First-principles data

crystal & system & functional & remark & Gibbs free energy barrier at 25 °C (largest rise from the reactants or any preceding minimum) [kJ mol⁻¹] & per-bond log10 TST rate (rate in s⁻¹) for 1 M etchant at T = 25 °C & per-bond log_10(k_TST/L mol⁻¹ s⁻¹) at 25 °C in the dilute limit \\
\hline
HF-induced Si–C bond scission in SiF3–CH3 (low-k OSG cluster model) in water & 3 further explicit waters, etchant at 1 mol/L, associative path & ωB97M-V/SMD//B3LYP-D4 & this method missed its lab check & 141.5 & -12.0 & -12.0 \\